Task: estimate the HSE result for murdochite-type Ni6MnO8.
Answer: highest Mn on-site moment magnitude within atom-centered spheres 2.68 Bohr magnetons and highest Ni on-site moment magnitude within atom-centered spheres 1.69 Bohr magnetons

Task: estimate the r2SCAN+rVV10 result for C30H34O2 (space group P-1, #2).
Answer: C24 0.3 GPa, C25 1.4 GPa, C26 0.7 GPa, C34 -3.8 GPa, C35 -2.0 GPa and C36 -0.4 GPa

Task: estimate the r²SCAN result for Ni6AlSb (space group P4/mmm, #123).
Answer: nickel 3d density of states at the Fermi energy per eV per nickel atom 0.78, aluminum 3p density of states at the Fermi energy per eV per aluminum atom 0.055, antimony 5s density of states at the Fermi energy per eV per antimony atom 0.002 and antimony 5p density of states at the Fermi energy per eV per antimony atom 0.12

Q: What does r2SCAN+rVV10 shifted to the HSE06 gap give for TlHoGeBr6 (space group P312, #149)?
A: The static index of refraction (electronic only) is 2.07, the electronic contribution to the dielectric constant is 4.29, the 589 nm refractive index is 2.16, the static electronic birefringence is 0.030, the birefringence at 589 nm is 0.038 and the Abbe number is 16.

Q: What does r²SCAN give for Li6TlIrO6 (space group R-3m, #166)?
A: The energy above the convex hull is 32 meV/atom, the E_coh is 4.17 eV/atom, the density ρ is 6.36 g/cm^3 and the formation enthalpy with spin-orbit coupling is -1.625 eV/atom.

Task: estimate the r²SCAN result for Zr13Ti2 (space group P-1, #2).
Answer: C45 6.7 GPa, C46 11.2 GPa and C56 7.8 GPa

Q: What does r²SCAN give for NiAs-type BeTe (space group P63/mmc) (remark: metallic, and in good metals electrons carry most of the heat)?
A: The K/G is 4.73, the vl is 3.90 km s⁻¹, the transverse elastic wave velocity vt is 1.58 km s⁻¹, the average speed of sound is 1.79 km s⁻¹, the TD is 199 K and the minimal lattice thermal conductivity (k_min) is 0.54 W/mK.

Q: What does r²SCAN give for Y3Ga3AlGe2 (space group P-62m)?
A: The average QTAIM charge of Y is 1.54 e, the average QTAIM charge of Ga is -0.69 e, the average QTAIM charge of Al is 0.43 e and the average QTAIM charge of Ge is -1.50 e.